DFT results

Within DD-PBE0 on HSE06 geometries, the F_O-C_O associate in orthorhombic HfO2 (Pca2_1, No. 29) (charge +2, spin 1/2, on the O site with 3 Hf at a mean 2.10 Å and the O site with 3 Hf at a mean 2.10 Å, about C1 symmetry, nucleus: Hf with 6 O at 2.04 to 2.26 Å and 1 C at 2.47 Å, 2.47 Å from the atom with the most spin) (remark: the electron may be partly the host's own) is found to have a Voronoi spin population of the atom of 0.068 electrons.